First-principles data

Q: What does HSE06 ΔSCF give for a Ge atom (bonded to 2 Si at 2.41 to 2.49 Å and 1 Ge at 2.47 Å; 2.0 Å from the defect's centre; 6.2 Å into the Si0.5Ge0.5 from the interface) at a Ge vacancy (charge -1; spin moment 1 μB; 4.9 Å into the Si0.5Ge0.5 from the interface) in a stack of pseudomorphic Si0.5Ge0.5/Si(001) (remark: atoms' shifts narrowly missed their lab check; one small model of the interface; the mean of any spin-split line)?
A: The Ge 2p BE shift (reference: mean line position inside defect-free Si0.5Ge0.5) is -0.83 eV.